Calculated properties

amorphous In-Ga mixed oxide with a molar In-to-Ga ratio of 2:1, O atom (bonded to 3 In and 1 Ga; 3.46 Å from the defect) at interstitial H (charge +1; as a hydroxyl; nearest metals Ga at 2.4 Å, Ga at 2.4 Å, Ga at 2.4 Å, In at 2.8 Å and In at 2.9 Å)
functional: r2SCAN meta-GGA
remark: such values missed their lab check; a learned potential made the glass
electric quadrupole coupling constant C_Q of the O-17 nucleus: -2.42 MHz
quadrupole asymmetry parameter η: 0.53

CF₃C(O)CCO* dissociation into CC(CF₃)O* and CO* on Rh(100)
functional: harmonic transition-state theory on rev-vdW-DF2
remark: this method missed its lab check on barriers
base-10 logarithm of the forward reaction rate constant in s⁻¹ at 200 °C: 7.8
base-10 logarithm of the forward reaction rate constant in s⁻¹ at 300 °C: 8.7
base-10 logarithm of the forward reaction rate constant in s⁻¹ at 400 °C: 9.4
lg(k_rev/s⁻¹) at 300 °C, site-normalised, unit coverages: 1.3

gaseous [GaH3]2, name: gallium trihydride dimer
functional: binary-encounter-Bethe (BEB) theory on G0W0 levels//ωB97X-D3(BJ)
remark: not checked against measurements
total electron-impact ionization cross section Q_ion(100 eV): 8.43 Å²
total electron-impact ionization cross section Q_ion(200 eV): 6.95 Å²
total electron-impact ionization cross section Q_ion(500 eV): 4.48 Å²
total electron-impact ionization cross section Q_ion(1000 eV): 2.91 Å²

•Ga≡N3 defect near the interface of SiO₂ on polar-face GaN, 0.7 Å into the GaN from interface 1, the Ga face, (0001), of GaN against SiO2, total charge 0, reaction: Ga• + H2S → Ga-SH + H
functional: r2SCAN meta-GGA
remark: one path at one site in one model; a route with other bond changes is lower; the released atom ends up bonded, not free; more than one step, with one saddle converged; only H's modes are counted, with one too many at the saddle; not checked against measurements
zero-point energy of the transition state minus that of the reactant state, with hydrogen: -0.012 eV
ZPE correction to the forward barrier (D): -0.008 eV
zero-point energy correction to the reverse barrier for hydrogen: -0.122 eV
ZPE correction to the reverse activation energy (D): -0.087 eV
reaction ZPE change, products minus reactants, with ¹H: 0.111 eV
change in reaction energy due to zero-point energy, deuterated: 0.078 eV

Hf1 O4 Zr1 (Pc), La(Hf)-La(Zr) pair, polar orthorhombic phase, Hf and Zr in alternate (001) planes, charge -1, spin 1/2, about C1 symmetry, nucleus: Zr with 7 O at 2.03 to 2.26 Å, 2.26 Å from the atom with the most spin
functional: PBEsol on HSE06 geometries
remark: this charge is never the stable one; the defect's images may have set the spin's place; the isotropic part lacks core polarization
b(⁹¹Zr) (axial hf coupling, A∥ = a + 2b): -0.55 MHz

β-Si₃N₄ (0001) with surface densities of 6.0 nm⁻² for NH₂ and 6.0 nm⁻² for NH, C atom (in C12H29N3Ta; bonded to 3 H and C; one of 7 alike) of the adsorbed product of the step N-H* + Ta(NtBu)(NEt2)3 → N-Ta(NtBu)(NEt2)2* + HNEt2, adsorbed at a surface density of 0.67 × 10¹⁴ per cm²
functional: r²SCAN ΔSCF on r²SCAN+rVV10 geometries
remark: its lab check passed, but had no case like this; the product may have lower forms
C 1s BE (vs. E_vac of the adsorbate-free surface, one-point calibration to experiment): 289.00 eV

Ge dangling bond backed by two Si and one Ge near the interface of SiO₂ on relaxed Si₀.₅Ge₀.₅(001), 0.9 Å into the Si0.5Ge0.5 from interface 1, total charge 0, reaction: Ge• + HCl → Ge-Cl + H
functional: LC-ωPBE
remark: one path at one site in one model; an end point may not be fully relaxed; not checked against measurements
reaction energy ΔE_r with non-interacting reactants and non-interacting products: 1.06 eV

Ge dangling bond with two Ge and one Si back-bond near the SiO₂/Si₀.₂₅Ge₀.₇₅(001) interface, the Si₀.₂₅Ge₀.₇₅ relaxed, 0.5 Å into the Si0.25Ge0.75 from interface 2, total charge 0, reaction: Ge• + HF → Ge-F + H
functional: HSE06 + transition-state theory with a kT/h prefactor
remark: one path at one site in one model; a route with other bond changes is lower; not checked against measurements
log10 of the ZPE-corrected forward rate constant in s⁻¹ at 125 °C: -9.4
log10 of the ZPE-corrected forward rate constant in s⁻¹ at 400 °C: 0.0
log10 of the ZPE-corrected reverse rate constant in s⁻¹ at 125 °C: 6.5
log10 of the ZPE-corrected reverse rate constant in s⁻¹ at 400 °C: 9.4

Si(100)-(2×1), with one H on each dimer atom, band of the rock of CH3 bonded to C (mixed with the symmetric Mo-N stretch of N bonded to C and Mo; the highest in wavenumber of 5 such; one mode per cell) at the reacting site after the step Si-H* + Mo(NtBu)2(NMe2)2 → Si-Mo(NtBu)2(NMe2)* + HNMe2, 1.2 nm² cell
functional: rev-vdW-DF2
remark: not checked against measurements; the product may have lower forms
infrared intensity I_⊥ (per cell, field perpendicular to the surface plane): 0.7 km/mol

Pca2_1 HfO₂ (101) slab in vacuum (8 cation layers), polar axis ∥ c, double-sided H₂O adsorption at 5 per 36 Å² per face
functional: one-shot HSE06 on r²SCAN+rVV10 orbitals and geometries
remark: not checked against measurements; some molecules are loosely bound and turn easily; sensitive to the arrangement of H; the k-mesh can miss a band edge
ionization energy at the positive polar face: 4.40 eV

amorphous In-Ga-Zn-O (In:Ga:Zn = 2:1:2), O atom (bonded to 1 In and 3 Zn; 3.78 Å from the defect) at an O vacancy (charge +2; the missing O was bonded to 2 In, 1 Ga and 1 Zn; nearest metals Ga at 1.6 Å, Zn at 1.9 Å, In at 2.5 Å, In at 2.7 Å and In at 3.3 Å)
functional: LAK on r²SCAN geometries
remark: such values missed their lab check; a learned potential made the glass; includes a lasting rearrangement of the glass
electric quadrupole coupling constant C_Q of the O-17 nucleus: 1.89 MHz

V_O with added F near the a-La₂O₃/a-SiO₂ interface, distance from interface 1 into the amorphous La₂O₃: 2.4 Å
functional: r2SCAN meta-GGA
remark: one site in one model; shallow levels aren't counted; includes a wider rearrangement of the stack
equilibrium trap charge state with E_F at E_v of a-La₂O₃: 1 e
charge state of lowest formation energy at the conduction band minimum of amorphous La₂O₃: -1 e

Ir(CH₂CHCH₂)(CO)₃* → Ir(CH₂CHCH)(CO)₃* + H* on Ir(211) precovered with 7.7 NH/nm², A = 1.82 nm²
functional: harmonic transition-state theory on RPBE//rev-vdW-DF2
remark: the barrier may be far too high, as the path may not begin at the reactant's lowest pose; the barrier may be far too high, as the top wasn't joined to the reactant; no saddle, as the path falls straight to the products; may be too fast, as any rise to the separated fragments isn't counted; further bonds break past the saddle
log10 of the reactive sticking probability at 300 °C, assuming no blocking by the layer: -16.2

Ge(110) with one H bonded to every outermost Ge atom, etch step (*Ge)(*GeH)2GeH + F(g) → (*Ge)(*GeH)2Ge• + HF(g) (F• taking H), cell area 1.36 nm²
functional: rev-vdW-DF2//r²SCAN+rVV10
remark: r2SCAN+rVV10 missed its lab check on barriers; a lower path may exist; no saddle was found; semilocal DFT tends to lower or remove radicals' barriers
overall activation energy with desorption included, taken as the largest climb from any state to a later one: 0.19 eV

4H-SiC, pair made of C-site F and Si-site vanadium, 4H polytype, charge +3, spin 1/2, on the quasi-cubic site of C and the quasi-cubic site of Si, about C1 symmetry, nucleus: Si with 4 C at 1.85 to 1.94 Å and 1 V at 2.62 Å, 2.62 Å from the atom with the most spin
functional: r²SCAN on HSE06 geometries
remark: the isotropic part lacks core polarization
²⁹Si Fermi contact term: -31.2 MHz
²⁹Si anisotropic hyperfine parameter b (with A∥ = a + 2b): -1.32 MHz

clean In-adatom InN(000-1)-(2×2) surface, reaction AlCl3(g) → AlCl2* + Cl* (dissociative adsorption; AlCl2 goes to the N rest atom and Cl to the In adatom) at an adatom and the nearest rest atom (bare In and bare N), surface supercell of 1.30 nm²
functional: transition-state theory on HSE06-D3(BJ)//r²SCAN+rVV10
remark: r2SCAN+rVV10 missed its lab check on barriers; the saddle may be that of another motion
log10[k(400 °C)/s⁻¹], starting from the adsorbed state: 8.5
log10[k(550 °C)/s⁻¹], starting from the adsorbed state: 9.4
log10[k(700 °C)/s⁻¹], starting from the adsorbed state: 10.0